| Compound | Symmetry | Method | Average volume per atom [Å3/atom] |
|---|---|---|---|
| Ga2 O7 Ru1 | P1, #1 | r2SCAN+rVV10 | 11.2 |
| La2 Mg1 Pt1 Se5 | P21, #4 | r2SCAN+rVV10 | 24.6 |